Computed values

the transition state in the aqueous cleavage of the Sn-O bond of Sn(OH)F2-OSn(OH)3 (a cluster model of SnO2) by OH⁻ (3 further explicit waters, etchant at 1 mol/L, hydrolysis; at this point: Sn-O breaks) was studied in B3LYP-D4/C-PCM, where its r(Sn–O_leaving) equals 3.133 angstrom and its absolute value of the imaginary frequency equals 58 cm⁻¹.
Within B3LYP-D4/C-PCM, the intermediate in the aqueous cleavage of the Sn-O bond of Sn(OH)-OSnOH (a cluster model of SnO) by HF with H3O⁺ (3 further explicit waters, etchant at 1 mol/L, its parts already together, a path on which the metal first binds the new group; at this point: with the bond whole and a new group other than water on the metal) is found to have a r(Sn–O_leaving) of 2.215 angstrom, a length of the new Sn-F bond of 2.106 angstrom and an angle of the new bond relative to the bond to the leaving group of 85 degrees.
the second reaction intermediate of aqueous-phase cleavage of Sn(OH)-OSnOH, a SnO cluster model, at the Sn-O bond by H$_2$O$_2$ with its O-O bond preserved (3 further explicit waters, etchant at 1 mol/L, a path on which the metal first binds the new group; at this point: with the bond whole and a new group other than water on the metal) was studied in B3LYP-D4/C-PCM, where its r(Sn–O_leaving) equals 2.167 angstrom.